Compound & Symmetry & System & Functional & Remark & Result \\
\hline
tetragonal Hf$_{4}$Ni$_{3}$P$_{8}$ & No. 115 & zirconium-on-hafnium substitution (ZrHf) (10-fold site), 12.5% Zr & PBEsol & - & DOS within ~0.4 eV of E$_{F}$ 0.412 states/eV per atom \\
antimony(III) sulfide & - & 2D form & sX-LDA & - & ionisation energy 5.4 eV \\
monoclinic NbTi$_{5}$O$_{12}$ & No. 12 & neutral hydrogen interstitial defect (H$_{\mathrm{i}}$), 36-atom cell, from the pure elements & MACE-MPA-0 (machine-learned potential) & - & ΔE$_{f}$ 0.3 eV \\
Ti4MoN4 & I4/m & - & PBEsol & - & DOS within ~0.2 eV of E$_{F}$ 0.318 states/eV per atom; isotropic shear modulus μ (Hill approximation) 179.2 GPa; Hill Young's modulus E$_{H}$ 442.3 GPa; C11 560.5 GPa; C12 167.2 GPa; C13 114.1 GPa \\
Sr2PbGe2 & Cmmm & (100) surface, 4.0 Å film & r²SCAN & doubtful & DOS within ~0.2 eV of E$_{F}$ 0.823 states/eV per atom \\
Fe5Al8 & I-43m & - & PBEsol+DMFT & - & largest persistent d-electron local moment in the paramagnet 1.298 Bohr magnetons; highest instantaneous on-site magnetic moment of the d electrons 2.049 Bohr magnetons \\
monoclinic Li$_{17}$CoO$_{18}$ & No. 8 & close pair & PBEsol & doubtful: two programs disagree under PBEsol & binding energy E$_{b}$ of the defect pair (negative for attraction) -3.656 eV \\
tetragonal V$_{7}$Rh & No. 139 & - & HSE12 & - & DOS within ~0.4 eV of E$_{F}$ 0.651 states/eV per atom \\